formula & space group & system & theory & remark & substitution energy E$_{sub}$ [eV] \\
\hline
ScInGa$_2$O$_6$ & P$\bar{3}$m1, trigonal & zinc substituting for gallium, site fraction 1/6 & GGA-PBEsol & - & 2.9 \\
In2SbBi & - & Sn substituting for Bi (site 2 of 3) in a sheet, 1 in 6 & GGA-PBEsol & - & 0.3 \\
α-AlF3 & R-3c & Co substituting for Al, 1 in 8 & DFT-LDA & doubtful: it includes the strain energy of another functional's geometry & 7.9 \\
TaSbO$_5$ & Pm, monoclinic & nitrogen substituting for oxygen (next to 2 Sb), site fraction 1/20 & GGA-PBEsol & - & 4.5 \\
Li$_2$CuVS$_4$ & P$\bar{4}$2m, tetragonal & titanium substituting for vanadium, site fraction 1/4 & GGA-PBE & doubtful: it includes the strain energy of another functional's geometry & -0.1 \\
SrCuSb & P6$_3$/mmc, hexagonal & tin substituting for antimony, site fraction 1/8 & r2SCAN meta-GGA & doubtful & 1.0 \\
PdAu & P4/nmm, tetragonal & cadmium substituting for palladium, site fraction 1/16 & PET-MAD-S 1.6 (machine-learned potential) & - & -1.2 \\
ordered Mg$_{0.5}$Cd$_{0.25}$Zn$_{0.25}$S & I$\bar{4}$2m, tetragonal & copper substituting for zinc, +1.2% (001) epitaxial strain, dopant fraction 1/4 & DFT-LDA & doubtful: it includes the strain energy of another functional's geometry & 2.1 \\
ScInGaN3 & P3m1 & Zn substituting for Ga, 1 in 4 & GGA-PBE & doubtful: it includes the strain energy of another functional's geometry & 1.4 \\
B2 HfCo & Pm$\bar{3}$m, cubic & scandium substituting for hafnium, site fraction 1/16 & GGA-PBEsol & not the ground state & -0.1 \\
ZnSiSb$_2$ & R3m, rhombohedral & silver substituting for zinc, site fraction 1/7 & PBE+D3(BJ) & - & 0.8 \\
Os & P63/mmc & Co substituting for Os, 1 in 36 & MACE-MPA-0 (machine-learned potential) & - & 0.4 \\
KCNS & Pbcm & P substituting for N, 1 in 8 & r2SCAN meta-GGA & - & 1.8 \\
3C-SiC & - & nitrogen substituting for carbon, site fraction 1/16 & PW91 & doubtful: it includes the strain energy of another functional's geometry & -0.3 \\
TaRu$_2$Al & P4/mmm, tetragonal & tin substituting for aluminum, site fraction 1/8 & GGA-PBE & - & 1.9 \\
ordered HfSnS$_{1.5}$Se$_{2.5}$ & Pm, monoclinic & bismuth substituting for selenium (site 2 of 5), site fraction 1/10 & PET-OMat-S+D3(BJ) (machine-learned potential) & - & 1.2 \\
CaNiZnP$_2$ & I$\bar{4}$m2, tetragonal & iron substituting for nickel, site fraction 1/5 & r2SCAN meta-GGA & doubtful: it includes the strain energy of another functional's geometry & 0.5 \\
LiCuAl10O16 & P2/m & Zn substituting for Al (site 4 of 5), 1 in 10 & PBE+D3(BJ) & doubtful: it includes the strain energy of another functional's geometry & 3.1 \\
ordered Mg$_{0.5}$Cd$_{0.5}$SiAs$_2$ & I$\bar{4}$, tetragonal & tin substituting for arsenic, site fraction 1/20 & optB88-vdW & doubtful: it includes the strain energy of another functional's geometry & 1.5 \\
chalcopyrite CuAlS2 & I-42d & Zn substituting for Cu, 1 in 8 & GGA-PBE & - & 1.3 \\
SnSi3 & P3m1 & Ga substituting for Sn, 1 in 9 & SevenNet-l3i5 (machine-learned potential) & - & -0.4 \\
Nb$_6$BiSb & Pm$\bar{3}$, cubic & tin substituting for antimony, site fraction 1/4 & PET-MAD-S 1.6 (machine-learned potential) & - & 0.5 \\
La$_2$O$_2$Se & P$\bar{3}$m1, trigonal & arsenic substituting for selenium, site fraction 1/6 & GGA-PBE & - & 2.8 \\
Pt2Ni2SiGe3 & Pm & Pb substituting for Pt (next to 5 Ge, 4 Ni and 1 Si), 1 in 8 & AM05 & doubtful: it includes the strain energy of another functional's geometry & 4.4 \\
TiTaAl$_6$ & Cmmm, orthorhombic & vanadium substituting for tantalum, site fraction 1/4 & GGA-PBE & - & 0.2 \\
TaNbCN & P3m1, trigonal & selenium substituting for carbon, site fraction 1/9 & GGA-PBEsol & - & 4.0 \\
IrPdGe & P4/nmm, tetragonal & bismuth substituting for germanium, site fraction 1/8 & PET-MAD-S 1.6 (machine-learned potential) & - & 1.5 \\
Hf3ZrO8 & Amm2 & Nb substituting for Hf (site 1 of 2), 1 in 6 & PET-OMat-S+D3(BJ) (machine-learned potential) & - & 4.0 \\
Ti$_6$CN$_5$ & P$\bar{1}$, triclinic & boron substituting for nitrogen (site 1 of 3), site fraction 1/10 & GGA-PBEsol & - & 2.8 \\
ordered Ge$_{0.1}$Si$_{0.9}$ & Cm, monoclinic & gallium substituting for silicon (site 6 of 9), site fraction 1/27 & GGA-PBE & - & 0.6 \\
ordered AlAs$_{0.6}$Sb$_{0.4}$ & C2, monoclinic & tellurium substituting for antimony, site fraction 1/6 & GGA-PBE & doubtful & 0.3 \\
SiGe & P-3m1 & B substituting for Si (next to 4 Si), under -1.2% of biaxial strain in the (0001) plane, 1 in 16 & PET-MAD-S 1.6 (machine-learned potential) & - & 0.7 \\